Computed values

transition-state theory on r2SCAN+rVV10 run on Ge(111), with one H on each top Ge atom, etch step (*Ge)2GeF2 + H2O(g) → (*Ge)GeF2(OH) + *GeH (H2O breaking the Ge-Ge back bond; once the site has reacted with 1 HF), 1.25 nm² cell (remark: this method missed its lab check on barriers) finished: log10 of the rate of crossing the barrier in s⁻¹ (from the gas at 1 Torr, per free site, 25 °C) = -15.8, log10 of the rate of crossing the barrier in s⁻¹ (from the gas at 1 Torr, per free site, 250 °C) = -8.1, log10 of the rate of crossing the barrier in s⁻¹ (from the gas at 1 Torr, per free site, 600 °C) = -3.8, log10 of the rate constant of crossing the barrier in s⁻¹ (from the adsorbed state, 25 °C) = -11.4, log10 of the rate constant of crossing the barrier in s⁻¹ (from the adsorbed state, 250 °C) = -1.6, log10 of the rate constant of crossing the barrier in s⁻¹ (from the adsorbed state, 600 °C) = 3.6
r2SCAN ΔSCF on r2SCAN+rVV10 geometries run on hydroxyl-covered monoclinic ZrO2(-111) with a bridging OH density of 4.5 × 10¹⁴ cm⁻², Zr atom (in C2H6NZr; bonded to N, and to 4 O of the surface) of the adsorbed product of the step O-H* + (O)2Zr(NMe2)2* → (O)3Zr(NMe2)* + HNMe2 (earlier: Zr(NMe2)4 binds at O-H and loses NMe2 as HNMe2, then the grafted group loses NMe2 as HNMe2 to another O-H), coverage 0.75 × 10¹⁴ cm⁻² (remark: its lab check passed, but had no case like this; the product may have lower forms; less sure for a transition metal in a compound) finished: core-level Zr 3d5/2 binding-energy shift (relative to the substrate's own line) = -1.12 eV, initial-state part of the Zr 3d5/2 shift (relative to the substrate's own line) = -1.33 eV, final-state (screening) part of the Zr 3d5/2 shift (relative to the substrate's own line) = 0.21 eV
r²SCAN run on P on W's site in amorphous W64B20N16, mean over sites (remark: a learned potential made the glass) finished: Bader charge of P = -0.56 e, Bader volume of P = 13.9 Å³, magnetic moment of P = 0 μB, distance from P to its nearest atom = 2.10 Å
r2SCAN+rVV10//rev-vdW-DF2 run on NiCl2* + Si(CH3)3* → NiCl* + SiCl(CH3)3* on Ni(111) (remark: this method puts whole depositions too far uphill) finished: reaction energy (each species adsorbed separately) = 0.98 eV